amorphous InGaZnO$_4$ quenched at 3 K/ps, O atom (bonded to 1 In, 1 Ga and 1 Zn; 3.92 Å from the defect) at interstitial H (charge -1; as a hydroxyl; nearest metals In at 2.5 Å, Zn at 2.6 Å, In at 2.6 Å, Ga at 2.8 Å and Zn at 2.8 Å); DFT-r2SCAN (remark: not checked against measurements; a learned potential made the glass; it may ionize in a larger cell; metals trap two of the electrons, and in HSE06 such forms are almost never as stable as charge +1; without the cell's charged background, about 0.2 eV higher per unit of positive charge; with the core hole its sign may differ); O 1s binding energy shift without final-state effects, relative to the O average in the defect-free film: -0.04 eV; initial-state contribution to the O 1s binding energy shift, referenced to the same atom with no defect present: 0.32 eV